Calculations on a pair made of phosphorus-site carbon and indium-site cadmium in InP (indium(III) phosphide) (charge -1, spin 1/2, about C3v symmetry, nucleus: In with 4 P at 2.55 to 2.57 Å, 6.57 Å from the atom with the most spin, mean of 3 alike) with hybrid DFT (HSE06) (remark: the isotropic part lacks core polarization) yield a ¹¹⁵In HFC tensor principal value closest to zero of 6.18 MHz, a principal ¹¹⁵In hyperfine coupling constant of intermediate magnitude of 6.58 MHz and an A(¹¹⁵In) principal value (largest in magnitude) of 16.4 MHz.

With hybrid DFT (HSE06), we obtain for a pair made of indium-site hafnium and an oxygen self-interstitial in bixbyite indium sesquioxide (charge 0, spin 1/2, on the In site with 6 O at a mean 2.19 Å, about C1 symmetry, nucleus: In with 6 O at 2.10 to 2.23 Å, 2.1 Å from the atom with the most spin) (remark: this charge is never the stable one; the isotropic part lacks core polarization) a ¹¹⁵In HFC tensor principal value closest to zero of -66.3 MHz, a principal ¹¹⁵In hyperfine coupling constant of intermediate magnitude of -66.8 MHz and an A(¹¹⁵In) principal value (largest in magnitude) of -71.9 MHz.